Ibam SiSe$_{2}$ (010)/Ia$\bar{3}$d Y$_{3}$Al$_{5}$O$_{12}$ (100) junction by r2SCAN+rVV10 with HSE06 band edges => valence offset (film less substrate) 0.848 eV, conduction offset (film less substrate) -2.74 eV
I$\bar{4}$3d Bi$_{4}$Ge$_{3}$O$_{12}$ (110)/F$\bar{4}$3m InP (110) junction by r2SCAN+rVV10 with HSE06 band edges => valence offset (film less substrate) -1.73 eV, conduction offset (film less substrate) 1.47 eV